Relaxed structures from a DFT study of C on In's site at the In core of the 30° Shockley partial in InP (F-43m)

They can include metastable forms and reference structures, such as a clean host or a free molecule. Learned potentials proposed many of the starting structures, and made any amorphous part.

The defect in the dipole's cell (CIn287P288, charge -1), relaxed in r2SCAN:
576
Lattice="22.3452 -20.4671 0.9988 21.172 20.4671 -0.9253 0 0 16.707" pbc="T T T"
P 13.008 9.807 -0.419
In 29.916 10.631 -0.333
In 15.437 10.654 -0.286
P 15.468 13.207 -0.278
P 17.894 6.392 -0.232
P 25.137 6.38 -0.188
In 20.313 7.235 -0.193
In 27.542 7.227 -0.24
P 20.284 9.789 -0.215
P 27.513 9.783 -0.25
In 22.697 10.637 -0.204
P 22.701 13.193 -0.173
In 25.105 14.043 -0.201
In 17.887 14.063 -0.19
In 25.213 3.825 -0.127
P 17.957 16.612 -0.105
P 25.134 16.598 -0.123
In 20.373 17.474 -0.075
In 15.865 0.443 0.032
In 22.957 0.413 0.025
P 13.527 -0.482 0.139
In 28.059 -2.954 0.248
P 33.094 -3.611 0.328
In 13.557 -3.04 0.294
In 11.185 -6.578 0.488
In 32.988 -6.192 0.46
P 11.234 -4.059 0.494
P 8.745 -7.292 0.622
In 6.351 -3.004 0.736
In 35.552 -2.456 0.766
P 6.393 -0.439 0.87
In 4.055 0.475 0.987
P 42.94 -0.435 1.089
In 40.518 0.392 1.111
P 4.407 3.012 1.24
In 6.857 3.847 1.299
P 6.925 6.405 1.415
P 9.979 -0.639 1.63
P 34.733 0.038 1.595
In 35.836 3.646 1.57
P 35.907 6.263 1.585
In 9.362 7.232 1.608
In 11.803 10.719 1.643
P 11.894 2.926 1.713
In 31.15 7.265 1.71
P 31.137 9.814 1.737
In 14.303 3.835 1.84
P 14.245 6.392 1.756
P 28.751 6.406 1.846
In 16.67 7.241 1.846
P 16.656 9.796 1.811
In 26.312 10.634 1.845
In 28.798 3.851 1.918
P 21.523 6.38 1.903
In 23.934 7.23 1.901
P 23.905 9.786 1.882
In 19.075 10.646 1.872
P 19.095 13.201 1.901
P 26.309 13.19 1.873
In 21.506 14.055 1.925
P 33.381 2.717 1.984
P 19.183 2.975 1.952
P 26.41 2.977 1.97
In 21.595 3.825 1.971
P 21.568 16.611 2.01
In 23.975 17.476 1.991
P 24.196 -0.439 2.108
In 12.248 0.413 2.14
In 19.357 0.426 2.132
In 26.598 0.424 2.067
In 21.921 -16.621 2.243
P 16.955 -0.43 2.183
P 31.683 -0.039 2.187
P 19.528 -17.507 2.304
P 22.01 -14.058 2.336
In 24.424 -13.191 2.337
In 22 -6.402 2.336
P 21.946 -3.842 2.261
P 29.406 -3.675 2.349
In 17.112 -2.985 2.298
In 24.364 -2.992 2.267
In 17.137 -13.286 2.404
P 17.182 -10.708 2.432
P 24.472 -10.625 2.368
In 19.589 -9.829 2.375
In 26.896 -9.752 2.409
P 19.586 -7.263 2.357
P 26.928 -7.179 2.378
In 14.761 -6.417 2.449
In 29.362 -6.269 2.439
P 14.718 -3.856 2.408
In 31.887 -2.702 2.372
P 31.737 -10.657 2.549
In 9.97 -3.106 2.476
C 33.281 0.901 2.529
In 12.383 -9.84 2.572
P 12.366 -7.285 2.611
P 34.172 -7.173 2.565
In 7.54 -6.44 2.719
In 36.594 -6.3 2.763
P 7.567 -3.886 2.773
P 36.637 -3.74 2.818
In 7.825 0.436 2.799
In 39.077 -2.977 2.98
P 2.963 -0.43 3.094
In 0.565 0.439 3.144
P 39.211 -0.416 3.155
In 36.767 0.405 3.18
P 8.136 2.938 3.37
P 37.11 2.956 3.64
In 10.593 3.739 3.739
P 10.587 6.325 3.719
In 34.78 7.234 3.666
P 32.337 6.52 3.816
In 13.003 7.238 3.823
P 13.008 9.812 3.753
In 29.934 10.645 3.84
In 32.292 4.009 3.896
P 17.889 6.378 3.945
In 27.55 7.251 3.938
P 27.525 9.804 3.927
In 15.431 10.68 3.877
P 15.447 13.245 3.873
P 15.527 2.973 3.966
P 29.946 3.04 4.038
In 17.955 3.822 4.025
P 25.148 6.386 3.989
In 20.309 7.229 3.987
P 20.29 9.786 3.961
In 22.703 10.641 3.974
P 22.72 13.2 4.003
In 17.876 14.071 3.981
In 25.128 14.059 3.976
P 22.809 2.972 4.069
In 25.208 3.83 4.052
P 17.941 16.629 4.072
P 25.196 16.621 4.051
In 20.359 17.479 4.101
P 20.596 -0.439 4.206
P 27.741 -0.431 4.198
In 15.668 0.427 4.234
In 22.992 0.421 4.189
In 30.092 0.479 4.151
P 23.127 -17.469 4.33
In 25.544 -16.604 4.334
In 20.734 -2.992 4.342
In 18.315 -16.634 4.391
P 25.63 -14.045 4.429
In 20.79 -13.209 4.425
In 23.236 -9.792 4.45
P 23.232 -7.232 4.429
In 18.386 -6.404 4.446
In 25.655 -6.382 4.449
P 18.33 -3.846 4.378
P 25.609 -3.825 4.368
In 28.041 -2.971 4.396
P 13.228 -0.437 4.367
P 18.384 -14.07 4.479
In 28.053 -13.19 4.493
P 20.82 -10.647 4.461
P 28.1 -10.625 4.509
In 16.004 -9.821 4.525
P 15.984 -7.263 4.518
P 33.025 -3.699 4.533
In 13.485 -2.99 4.475
P 13.606 -10.683 4.626
In 30.526 -9.762 4.613
P 30.55 -7.185 4.552
In 32.972 -6.282 4.631
In 11.125 -6.37 4.673
P 11.068 -3.776 4.687
P 8.742 -7.265 4.798
In 6.44 -2.997 4.904
In 33.524 0.741 4.926
In 35.479 -2.936 4.956
P 6.737 -0.435 4.992
In 4.287 0.433 5.126
P 42.817 -0.425 5.254
In 40.396 0.43 5.286
P 35.716 -0.418 5.377
P 4.444 2.989 5.404
In 6.881 3.827 5.456
P 6.933 6.391 5.576
In 35.946 3.919 5.697
P 35.972 6.462 5.765
In 9.364 7.225 5.775
In 11.8 10.699 5.823
P 11.843 2.891 5.921
P 33.556 3.111 5.882
P 14.23 6.37 5.935
In 31.141 7.292 5.936
P 31.135 9.837 5.928
In 14.275 3.805 6.028
P 28.742 6.429 6.035
In 16.657 7.233 6.015
P 16.648 9.794 5.971
In 19.071 10.641 6.042
In 26.314 10.629 6.026
P 19.191 2.974 6.126
In 28.758 3.88 6.106
P 21.528 6.378 6.08
In 23.939 7.227 6.079
P 23.907 9.782 6.06
P 19.095 13.2 6.062
P 26.306 13.183 6.057
In 21.509 14.056 6.091
In 23.983 17.486 6.146
P 31.49 -0.339 6.153
P 26.385 2.98 6.16
In 21.602 3.824 6.15
P 21.575 16.615 6.169
P 16.977 -0.438 6.281
P 24.163 -0.44 6.305
In 19.374 0.424 6.268
In 26.554 0.428 6.288
In 21.909 -16.619 6.422
P 21.947 -3.835 6.443
In 24.365 -2.99 6.443
P 19.502 -17.485 6.474
P 21.995 -14.057 6.509
In 24.409 -13.195 6.514
P 24.452 -10.635 6.543
P 19.596 -7.235 6.541
In 22.01 -6.391 6.515
P 14.72 -3.863 6.534
P 29.284 -3.79 6.523
In 17.113 -2.992 6.453
In 31.71 -2.875 6.544
In 17.209 -13.194 6.582
P 17.21 -10.637 6.615
In 19.618 -9.793 6.556
In 26.875 -9.783 6.59
P 26.882 -7.221 6.554
In 14.769 -6.422 6.605
In 29.309 -6.355 6.626
In 12.111 0.405 6.564
P 31.732 -10.666 6.721
In 12.386 -9.842 6.71
P 12.371 -7.289 6.701
P 34.168 -7.195 6.754
In 7.538 -6.456 6.909
In 9.938 -3.107 6.918
In 36.603 -6.369 6.974
P 7.538 -3.906 6.995
P 36.647 -3.811 7.08
In 39.083 -2.974 7.171
P 2.982 -0.416 7.17
In 0.571 0.439 7.24
In 7.686 0.449 7.225
P 39.223 -0.415 7.396
In 36.81 0.479 7.53
P 8.089 2.971 7.574
P 9.938 -0.63 7.741
P 37.074 3.021 7.783
In 10.56 3.754 7.935
P 10.574 6.333 7.898
In 34.764 7.279 7.872
P 13.006 9.802 7.933
In 32.365 3.88 8
P 32.359 6.44 7.989
In 12.996 7.231 8.001
In 29.92 10.637 8.034
P 15.556 2.978 8.14
P 17.896 6.391 8.115
In 27.543 7.24 8.136
P 20.287 9.788 8.134
P 27.515 9.793 8.114
In 15.437 10.647 8.055
P 15.468 13.206 8.064
In 30.207 0.468 8.217
P 29.989 3.013 8.16
In 17.971 3.839 8.196
P 25.141 6.382 8.175
In 20.315 7.233 8.161
In 22.7 10.636 8.15
P 22.704 13.193 8.177
In 25.109 14.043 8.153
In 17.891 14.056 8.154
P 17.965 16.612 8.239
P 25.136 16.599 8.228
P 22.803 2.968 8.257
In 25.203 3.826 8.251
In 20.385 17.478 8.275
P 20.548 -0.433 8.395
P 27.807 -0.423 8.352
In 15.87 0.443 8.39
In 22.954 0.415 8.385
P 23.13 -17.474 8.494
In 25.552 -16.612 8.492
P 25.592 -3.831 8.548
In 20.719 -2.986 8.52
P 13.531 -0.481 8.495
In 18.313 -16.627 8.578
P 25.628 -14.053 8.594
In 20.796 -13.209 8.609
P 20.823 -10.647 8.64
In 23.236 -9.796 8.632
P 23.226 -7.237 8.609
In 18.375 -6.392 8.627
In 25.646 -6.389 8.631
P 18.309 -3.833 8.558
In 13.561 -3.039 8.649
In 28.014 -2.97 8.584
P 18.39 -14.062 8.66
In 28.057 -13.214 8.661
P 28.095 -10.649 8.684
In 15.994 -9.801 8.711
P 15.966 -7.241 8.703
P 30.537 -7.216 8.734
P 32.977 -3.723 8.705
P 13.581 -10.631 8.816
In 30.522 -9.789 8.794
In 11.192 -6.579 8.845
In 32.958 -6.302 8.819
P 11.239 -4.059 8.85
P 8.75 -7.287 8.982
In 6.355 -3.009 9.09
In 35.425 -2.916 9.171
P 6.392 -0.442 9.217
In 4.053 0.472 9.327
P 42.929 -0.428 9.419
In 40.518 0.423 9.46
P 35.615 -0.389 9.612
P 4.402 3.007 9.593
In 6.853 3.839 9.653
P 6.918 6.396 9.769
In 35.926 3.876 9.917
P 35.972 6.43 9.938
P 9.977 -0.641 9.985
In 9.357 7.216 9.963
In 11.797 10.688 10.005
P 11.891 2.924 10.068
P 33.52 3.118 10.095
P 14.241 6.39 10.111
In 31.161 7.266 10.095
P 31.143 9.816 10.105
In 14.301 3.833 10.194
P 28.767 6.39 10.206
In 16.669 7.232 10.193
P 16.656 9.786 10.153
P 23.906 9.787 10.24
In 19.074 10.64 10.219
In 26.313 10.639 10.208
P 19.096 13.195 10.244
P 26.31 13.193 10.231
P 31.272 -0.445 10.347
P 19.183 2.976 10.31
P 26.431 2.973 10.331
In 21.595 3.824 10.335
In 28.833 3.829 10.282
P 21.525 6.38 10.261
In 23.936 7.23 10.263
In 21.507 14.054 10.273
In 23.978 17.477 10.341
In 26.598 0.419 10.442
P 21.571 16.611 10.359
P 16.963 -0.427 10.541
P 24.195 -0.438 10.471
In 12.246 0.411 10.495
In 19.368 0.426 10.496
P 19.513 -17.487 10.649
In 21.919 -16.624 10.596
P 21.942 -3.835 10.615
In 24.357 -2.991 10.622
P 22 -14.063 10.689
In 24.415 -13.211 10.692
P 24.447 -10.65 10.723
In 19.615 -9.798 10.732
P 19.593 -7.239 10.712
P 26.863 -7.243 10.733
In 22.006 -6.392 10.691
P 29.242 -3.831 10.703
In 17.117 -2.983 10.654
In 31.669 -2.948 10.747
In 33.527 0.644 10.719
In 17.203 -13.203 10.764
P 17.208 -10.645 10.787
In 26.868 -9.802 10.765
In 14.765 -6.413 10.808
In 29.287 -6.387 10.806
P 14.722 -3.852 10.764
In 9.972 -3.109 10.832
P 31.728 -10.677 10.906
In 12.389 -9.837 10.945
P 34.166 -7.208 10.935
P 12.37 -7.282 10.973
In 7.545 -6.446 11.083
In 36.607 -6.393 11.149
P 7.568 -3.89 11.131
P 36.661 -3.843 11.231
In 7.819 0.433 11.152
In 39.105 -3.012 11.343
P 2.969 -0.43 11.435
P 39.377 -0.466 11.55
In 0.572 0.439 11.482
In 36.984 0.353 11.703
P 8.132 2.935 11.725
P 37.091 2.939 11.964
In 10.589 3.734 12.094
P 10.581 6.319 12.077
In 34.795 7.225 12.067
P 13.003 9.8 12.118
In 32.398 3.958 12.234
P 32.358 6.489 12.192
In 12.998 7.228 12.181
In 15.436 10.637 12.233
In 29.946 10.622 12.218
P 15.467 13.188 12.241
P 15.525 2.971 12.321
P 17.885 6.378 12.299
P 25.158 6.38 12.346
In 20.304 7.23 12.339
In 27.565 7.241 12.295
P 20.284 9.787 12.314
P 27.529 9.796 12.285
In 22.697 10.644 12.326
In 17.884 14.045 12.336
In 25.123 14.062 12.33
P 22.822 2.97 12.428
P 30.04 2.968 12.352
In 17.951 3.822 12.38
In 25.226 3.821 12.414
P 22.715 13.202 12.355
P 17.955 16.594 12.43
P 25.192 16.624 12.406
In 30.149 0.39 12.493
In 20.363 17.47 12.457
P 20.616 -0.434 12.572
P 27.756 -0.448 12.57
In 15.667 0.425 12.589
In 23.021 0.419 12.569
P 23.114 -17.47 12.687
In 25.535 -16.611 12.689
P 18.335 -3.843 12.736
P 25.577 -3.842 12.729
In 20.739 -2.989 12.704
P 13.227 -0.439 12.722
In 18.306 -16.648 12.763
P 18.386 -14.079 12.838
P 25.622 -14.053 12.787
In 20.79 -13.217 12.787
P 20.816 -10.654 12.818
In 23.229 -9.801 12.809
P 23.217 -7.242 12.787
In 18.39 -6.401 12.807
In 25.637 -6.398 12.812
In 13.485 -2.993 12.831
In 28.001 -2.993 12.772
In 28.047 -13.203 12.851
P 28.092 -10.641 12.866
In 16.009 -9.817 12.893
P 15.987 -7.26 12.879
P 30.539 -7.215 12.911
P 32.997 -3.721 12.884
P 13.614 -10.689 12.999
In 30.52 -9.784 12.975
In 11.125 -6.376 13.035
In 32.962 -6.295 12.999
P 11.068 -3.78 13.044
P 8.746 -7.282 13.162
In 6.436 -2.997 13.258
P 6.733 -0.435 13.346
In 35.487 -2.981 13.359
In 4.281 0.433 13.48
In 33.653 0.596 13.517
P 42.892 -0.439 13.615
In 40.489 0.414 13.698
P 35.898 -0.51 13.842
P 4.44 2.989 13.759
In 6.878 3.826 13.811
P 6.932 6.39 13.934
In 35.983 3.782 14.142
P 35.986 6.36 14.137
In 9.362 7.226 14.135
In 11.795 10.71 14.185
P 11.84 2.889 14.275
P 33.571 3.043 14.289
P 14.228 6.367 14.292
In 31.177 7.214 14.331
P 16.648 9.784 14.338
P 31.147 9.777 14.302
In 14.272 3.803 14.383
In 28.82 3.84 14.409
P 21.525 6.38 14.431
P 28.761 6.394 14.381
In 16.656 7.227 14.374
In 23.936 7.228 14.425
P 23.901 9.783 14.411
In 19.069 10.638 14.4
In 26.309 10.628 14.376
P 19.094 13.193 14.427
P 26.301 13.182 14.409
In 21.505 14.054 14.448
P 19.19 2.975 14.48
P 26.429 2.969 14.508
In 21.602 3.825 14.501
P 21.574 16.61 14.529
In 23.979 17.486 14.503
P 16.977 -0.441 14.635
P 31.497 -0.377 14.563
In 19.374 0.424 14.623
P 24.222 -0.432 14.684
In 26.639 0.418 14.686
P 19.488 -17.492 14.849
In 21.893 -16.624 14.787
P 21.951 -3.835 14.806
In 17.111 -2.995 14.81
In 24.37 -2.987 14.813
P 21.99 -14.063 14.873
In 17.198 -13.227 14.949
In 24.404 -13.199 14.874
P 24.448 -10.639 14.901
In 19.612 -9.806 14.915
In 26.871 -9.786 14.946
P 19.594 -7.245 14.9
P 26.878 -7.226 14.911
In 22.008 -6.393 14.876
P 14.719 -3.87 14.891
P 29.277 -3.801 14.876
In 31.713 -2.904 14.937
In 12.106 0.405 14.917
P 17.207 -10.664 14.975
In 14.765 -6.429 14.965
In 29.305 -6.359 14.981
P 31.731 -10.666 15.084
In 12.385 -9.859 15.078
P 12.369 -7.304 15.062
P 34.167 -7.189 15.119
In 7.533 -6.456 15.261
In 36.614 -6.383 15.324
P 7.534 -3.906 15.348
In 9.933 -3.106 15.27
P 36.645 -3.866 15.466
In 39.07 -2.993 15.514
P 2.998 -0.419 15.536
In 0.591 0.434 15.619
In 7.681 0.451 15.58
P 39.296 -0.448 15.747
P 8.09 2.972 15.928
P 9.934 -0.629 16.093
In 36.757 0.067 16.246
P 37.063 2.763 16.2
In 34.766 7.211 16.23
In 10.56 3.756 16.29
P 10.576 6.336 16.254
P 32.386 6.304 16.396
In 12.997 7.236 16.356
P 15.555 2.977 16.493
P 29.977 3.021 16.523
In 32.411 3.699 16.461
In 17.969 3.841 16.549
P 22.809 2.968 16.601
P 20.549 -0.435 16.746
In 30.381 0.509 16.68
In 25.553 -16.607 16.848
P 27.947 -0.401 16.767
P 23.134 -17.473 16.85
P 18.306 -3.843 16.913
P 25.626 -3.814 16.911
In 20.715 -2.99 16.877
In 18.239 -16.702 16.969
P 18.368 -14.121 17.023
P 25.636 -14.046 16.951
In 20.77 -13.233 16.972
In 28.062 -13.198 17.018
P 20.817 -10.665 16.997
P 28.109 -10.628 17.039
In 23.232 -9.797 16.99
P 23.237 -7.235 16.966
In 18.368 -6.404 16.984
In 25.66 -6.375 16.992
In 15.984 -9.829 17.068
P 15.961 -7.264 17.059
P 30.572 -7.169 17.084
P 13.579 -10.687 17.172
In 30.533 -9.748 17.151
